DFT results

Calculations on Ta–O bond cleavage in TaO(OH)2-OTaO(OH)2 (a cluster model of Ta2O5) by H2O2 in aqueous solution with the reagent's O–O bond left intact (3 additional explicit waters, etchant concentration 1 mol/L, via initial coordination of the entering group to the metal) with ωB97M-V/C-PCM//B3LYP-D4 (remark: this method missed its lab check; the metal has fewer neighbors than in many solids, so may react far more easily than its film; the metal may hold too few waters; ωB97M-V's barriers on metals are below measured ones; forms with a further bridge, which can be much lower, were left out) yield a maximum Gibbs energy rise from the reactants or any on- or off-path minimum to a later transition state at 25 °C of 97.5 kJ mol⁻¹ and a log10 k (Eyring, per bond, k in s⁻¹, 25 °C, 1 M etchant) of -4.3.
Calculations on the aqueous cleavage of the Si-H bond of Si(OH)-H on an edge of a ten-atom cage cut from silicon and capped with H, as on a (100) face (a cluster model of silicon) by HF with H3O⁺ (3 further explicit waters, etchant at 1 mol/L, its parts already together, an alternative to the lowest path found, associative path) with LC-ωPBE-D3(BJ)/SMD//B3LYP-D4 (remark: this method missed its lab check) yield a free energy of activation ΔG_act (25 °C, max. rise from reactants or any prior minimum) of 80.1 kJ mol⁻¹.
With LC-ωPBE-D3(BJ)/SMD//B3LYP-D4, we obtain for aqueous cleavage of the Si-C bond of Si(OH)F2-CH2SiH3 (a cluster model of SiC or SiCO) by two HF molecules (+3 explicit H2O, [etchant] = 1 mol/L, preassociated, alternative path 2 (not the lowest), associative) (remark: this method missed its lab check) a free energy of activation ΔG_act (25 °C, max. rise from reactants or any prior minimum) of 149.5 kJ mol⁻¹.
Calculations on NH3-aided hydrolysis (aq) of Si-O in Si(OH)2-O, ring Si(OH)2O(SiH2O), strained SiO2 cluster model (3 additional explicit water molecules, 1 M etchant, associative mechanism) with r2SCAN-D4/SMD//B3LYP-D4 (remark: this method missed its lab check) yield a free energy of activation ΔG_act (25 °C, max. rise from reactants or any prior minimum) of 20.7 kJ mol⁻¹ and a log10 k (Eyring, per bond, k in s⁻¹, 25 °C, 1 M etchant) of 9.2.